{"formula": "radium strontium vanadium nitride RaSrV₄N₈", "sg": "P3̄1m", "xc": "r²SCAN", "magnetic moment [μB/atom]": 0.00}
{"formula": "barium iridium oxide Ba₂Ir₃O₈", "sg": "R3̄m", "xc": "r²SCAN", "remark": "the magnetic order is undecided", "magnetic moment [μB/atom]": 0.00}
{"formula": "TcCo₅Al₂ intermetallic", "sg": "I4/mmm", "xc": "r²SCAN", "magnetic moment [μB/atom]": 1.01}
{"formula": "ZrMn6Si6", "sg": "P6/mmm", "xc": "r²SCAN", "magnetic moment [μB/atom]": 0.00}
{"formula": "As₃Se₂", "sg": "C2/m", "xc": "rev-vdW-DF2", "magnetic moment [μB/atom]": 0.00}
{"formula": "Ga2SnBr6", "sg": "R3", "xc": "HSE06+D3", "magnetic moment [μB/atom]": 0.00}
{"formula": "calcium indium oxide CaIn₂O₄", "sg": "Fd3̄m", "xc": "r2SCAN+rVV10", "magnetic moment [μB/atom]": 0.00}
{"formula": "Gd4Mo4O11", "sg": "Pbam", "xc": "r²SCAN", "remark": "the magnetic order is undecided", "magnetic moment [μB/atom]": 0.00}